Simulation summary

Formula  Symmetry  Functional  E_f [eV/atom]
tetragonal Lu₂Ni₃MnGe₄  P-4m2, no. 115  GGA-PBEsol  -0.62
monoclinic In₂GaAl₅N₈  Cm, no. 8  GGA-PBEsol  -0.93